{"compound": "Sn3O4 (tritin tetroxide)", "space_group": "P21/c", "system": "W on the Sn site", "method": "the study of a defect (r2SCAN+rVV10, against HSE06's band edges)", "defect formation energy (DFE) with EF at the center of the band gap, under defect-favoring growth conditions [eV]": 0.60}
{"compound": "calcium magnesium oxide (Ca2MgO3)", "space_group": "P-3m1", "system": "Na on the Ca site", "method": "the study of a defect (r2SCAN, against HSE06's band edges, with one trapped carrier's self-interaction removed)", "defect formation energy (DFE) with EF at the center of the band gap, under defect-favoring growth conditions [eV]": -1.39, "mid-gap defect formation energy minimised over sites and allowed chemical potentials [eV]": -1.39}
{"compound": "wurtzite-stannite Ag2HgSnS4", "system": "Cu interstitial defect", "method": "the study of a defect (r2SCAN+rVV10, against HSE06's band edges)", "defect formation energy (DFE) with EF at the center of the band gap, under defect-favoring growth conditions [eV]": 0.53, "interstitial E_f at EF = Eg/2 (elemental chemical potential) [eV]": 0.15}
{"compound": "bismuth tantalum oxide (Bi7Ta3O18)", "space_group": "P1", "system": "Co interstitial defect", "method": "the study of a defect (r2SCAN, against HSE06's band edges)", "defect formation energy (DFE) with EF at the center of the band gap, under defect-favoring growth conditions [eV]": 0.88, "interstitial E_f at EF = Eg/2 (elemental chemical potential) [eV]": 0.58}